Q: What does r²SCAN give for LaO2H (space group No. 4)?
A: The formation enthalpy is -2.8 eV atom⁻¹.

Q: What does PBE give for Ta2WCu2Si2 (space group I4/mmm)?
A: The formation enthalpy is -0.3 eV atom⁻¹.